Simulation summary

Crystal & Space group & Theory & Result \\
\hline
orthorhombic PtScSi2 & Cmcm & r2SCAN & average Bader charge of Sc 1.61 e; average Bader charge of Pt -2.35 e; average Bader charge of Si 0.37 e \\
monoclinic Y6GeC2Se3 & C2/m & r2SCAN & average Bader charge of Y 1.82 e; average Bader charge of Ge -1.98 e; average Bader charge of C -2.31 e; average Bader charge of Se -1.44 e \\
Ca2AlSn2 & C2/m & r2SCAN & average Bader charge of Ca 1.35 e; average Bader charge of Al 0.66 e; average Bader charge of Sn -1.68 e \\
orthorhombic SiP & Cmc21 & r²SCAN+rVV10 & average Bader charge of Si 1.49 e; average Bader charge of P -1.49 e \\
orthorhombic NiTaGe & Pnma & r2SCAN & average Bader charge of Ta 1.19 e; average Bader charge of Ni -0.47 e; average Bader charge of Ge -0.72 e \\
tetragonal Sn12ScCa3 & P4/mmm & r2SCAN & average Bader charge of Ca 1.33 e; average Bader charge of Sc 1.44 e; average Bader charge of Sn -0.45 e \\
tetragonal Al2ZnS4 & I-42m & r2SCAN & average Bader charge of Zn 0.96 e; average Bader charge of Al 2.34 e; average Bader charge of S -1.41 e \\
TlInSnBr4 & Cmcm & r²SCAN+rVV10 & average Bader charge of Tl 0.74 e; average Bader charge of In 0.76 e; average Bader charge of Sn 1.18 e; average Bader charge of Br -0.67 e \\
triclinic C10H9N3 & P-1 & r²SCAN+rVV10 & average Bader charge of C 0.32 e; average Bader charge of H 0.08 e; average Bader charge of N -1.29 e \\
orthorhombic In7Cu5Ca & Imm2 & r2SCAN & average Bader charge of Ca 1.33 e; average Bader charge of Cu -0.25 e; average Bader charge of In -0.01 e \\
tetragonal AgPd4La2Ge3 & P-4m2 & r2SCAN & average Bader charge of La 1.64 e; average Bader charge of Pd -0.69 e; average Bader charge of Ag -0.19 e; average Bader charge of Ge -0.11 e \\
monoclinic BiY6P3Se2 & C2/m & r2SCAN & average Bader charge of Y 1.79 e; average Bader charge of Bi -1.66 e; average Bader charge of P -2.02 e; average Bader charge of Se -1.50 e \\
orthorhombic GaZn2PdCa & Imm2 & r2SCAN & average Bader charge of Ca 1.43 e; average Bader charge of Pd -0.85 e; average Bader charge of Zn -0.17 e; average Bader charge of Ga -0.23 e \\
rhombohedral AlPd6 & R-3m & r2SCAN & average Bader charge of Pd -0.30 e; average Bader charge of Al 1.82 e \\
Pt3Cu2Au & Fddd & r2SCAN & average Bader charge of Pt -0.23 e; average Bader charge of Cu 0.42 e; average Bader charge of Au -0.17 e \\
triclinic C18H13ClN2O & P-1 & r²SCAN+rVV10 & average Bader charge of C 0.17 e; average Bader charge of H 0.07 e; average Bader charge of O -1.18 e; average Bader charge of N -1.26 e; average Bader charge of Cl -0.26 e \\
rhombohedral Zr7Cs3BCl20 & R-3c & r²SCAN+rVV10 & average Bader charge of Cs 0.89 e; average Bader charge of Zr 1.97 e; average Bader charge of B -2.34 e; average Bader charge of Cl -0.71 e \\
monoclinic Tl3Na2KBr6 & C2/m & r²SCAN+rVV10 & average Bader charge of K 0.83 e; average Bader charge of Na 0.88 e; average Bader charge of Tl 0.67 e; average Bader charge of Br -0.76 e \\
tetragonal PtSc2Si2 & P4/mbm & r2SCAN & average Bader charge of Sc 1.50 e; average Bader charge of Pt -1.95 e; average Bader charge of Si -0.52 e \\
Cu3WSe4 & P-43m & r2SCAN & average Bader charge of Cu 0.40 e; average Bader charge of W 1.17 e; average Bader charge of Se -0.59 e \\
orthorhombic Ga2Mg3 & Immm & r2SCAN & average Bader charge of Mg 1.48 e; average Bader charge of Ga -2.22 e \\
Au8In2Al & C2/m & r2SCAN & average Bader charge of Au -0.48 e; average Bader charge of In 0.87 e; average Bader charge of Al 2.11 e \\
EuGe3I8 & P3m1 & r²SCAN+rVV10 & average Bader charge of Eu 1.42 e; average Bader charge of Ge 0.76 e; average Bader charge of I -0.46 e \\
orthorhombic MgLa3O & Cmmm & r²SCAN+rVV10 & average Bader charge of La 0.71 e; average Bader charge of Mg -0.67 e; average Bader charge of O -1.46 e \\
tetragonal Ga4AgPd3Sr2 & P-4m2 & r2SCAN & average Bader charge of Sr 1.42 e; average Bader charge of Pd -0.96 e; average Bader charge of Ag -0.51 e; average Bader charge of Ga 0.14 e \\
tetragonal ZnNi9Zr2 & P4/mmm & r2SCAN & average Bader charge of Zr 1.57 e; average Bader charge of Ni -0.38 e; average Bader charge of Zn 0.31 e \\
monoclinic SnN2H6F4 & P21/c & r²SCAN+rVV10 & average Bader charge of Sn 2.68 e; average Bader charge of N -1.24 e; average Bader charge of H 0.48 e; average Bader charge of F -0.78 e \\
monoclinic EuGa2Se4O12 & P2/m & r2SCAN & average Bader charge of Eu 1.73 e; average Bader charge of Ga 2.06 e; average Bader charge of Se 2.09 e; average Bader charge of O -1.18 e \\
monoclinic MgCa2Sb2 & P21/c & r²SCAN+rVV10 & average Bader charge of Ca 1.42 e; average Bader charge of Mg 1.53 e; average Bader charge of Sb -2.18 e \\
trigonal Ga2MoNb3C2 & P3m1 & r2SCAN & average Bader charge of Nb 1.27 e; average Bader charge of Mo 0.87 e; average Bader charge of Ga -0.58 e; average Bader charge of C -1.76 e \\
Cu3Ta7O19 & P63/m & r2SCAN & average Bader charge of Cu 0.70 e; average Bader charge of Ta 3.07 e; average Bader charge of O -1.24 e \\
monoclinic TaTi3O8 & P2 & r²SCAN+U & average Bader charge of Ti 2.32 e; average Bader charge of Ta 3.02 e; average Bader charge of O -1.25 e \\